DFT results

[PBE+D3(BJ)] Hf1 S1 Se1 (space group P3m1), V(Se)^×, under +1.5% of biaxial strain in the (0001) plane, 27-atom cell: mean outward shift of the defect site's first shell of neighbours = 0.319 Å, largest shift of a host atom = 0.320 Å
[PBE] Ag2 Al1 Ga1 Te4 (space group I-4), V(Ag)^× (site 2 of 2), 32-atom cell: mean outward shift of the defect site's first shell of neighbours = -0.197 Å, largest shift of a host atom = 0.214 Å